{"compound": "vapor-phase ligand metathesis of RuCl4 with GeH4 giving RuHCl3 and GeH3Cl", "method": "ωB97X-D3(BJ)", "remark": "a ground state's spin is unsure", "Ru-H distance (new bond in the first product) [Å]": 1.52, "Ru-H Mayer bond order (new bond in the first product)": 0.95, "Hirshfeld charge on the Ru in the first product [e]": 0.44}